Simulation summary

## ordered Al₀.₂₅In₀.₇₅P₀.₇₅Sb₀.₂₅ (Pm, No. 6), -2.4% [100] uniaxial strain
DFT (r2SCAN) results
longest In bond length in the first coordination shell: 2.788 Å
strain averaged over the two transverse directions: 0.842 %

## InSb-IV (Cmcm), +2.4% uniaxial strain along [100]
DFT (PBEsol) results
longest In bond length in the first coordination shell: 3.524 Å
strain averaged over the two transverse directions: -0.155 %

## ordered In₀.₈Ga₀.₂P₀.₂As₀.₈ (Imm2, No. 44), -2.4% [010] uniaxial strain
DFT (r2SCAN) results
longest In bond length in the first coordination shell: 2.628 Å
strain averaged over the two transverse directions: 0.626 %

## BIn₄Sb₅ (Imm2, No. 44)
DFT (r2SCAN) results
longest In bond length in the first coordination shell: 2.848 Å

## InPt₂Zn (Pmm2, No. 25), ε_biax = +1% in the (010) plane
DFT (r2SCAN) results
longest In bond length in the first coordination shell: 3.062 Å
out-of-plane strain ε⊥ for the (010) orientation: -1.049 %

## AuBa₂In₃ (Cm, No. 8), ε_biax = +1.5% in the (001) plane
DFT (r2SCAN) results
longest In bond length in the first coordination shell: 3.263 Å
out-of-plane strain ε⊥ for the (001) orientation: -1.260 %

## ordered RuAl₀.₇₅In₂.₂₅ (P1, No. 1), ε_biax = +1.2% in the (001) plane
DFT (r2SCAN) results
longest In bond length in the first coordination shell: 3.335 Å
out-of-plane strain ε⊥ for the (001) orientation: -0.900 %

## ordered LaIn₀.₅Ga₁.₅Al₂ (Amm2, No. 38), +0.8% [001] uniaxial strain
DFT (r2SCAN) results
longest In bond length in the first coordination shell: 2.757 Å
strain averaged over the two transverse directions: -0.305 %